[SevenNet-l3i5+D3(BJ) (machine-learned potential)] In₈S₂Se₃Te₃ in Pm: lowest optical phonon at the zone centre (negative if imaginary) = 16.01 cm⁻¹
[PET-OMAD-S (machine-learned potential)] N₆Nb₄TiZr in C2: lowest optical phonon at the zone centre (negative if imaginary) = -111.8 cm⁻¹
[PBE] NZr in P6₃/mmc, -2% uniaxial strain along [1-100]: lowest optical phonon at the zone centre (negative if imaginary) = 169.3 cm⁻¹
[PET-OMat-S (machine-learned potential)] full-Heusler TaFe2Al in Fm-3m: lowest optical phonon at the zone centre (negative if imaginary) = 209.1 cm⁻¹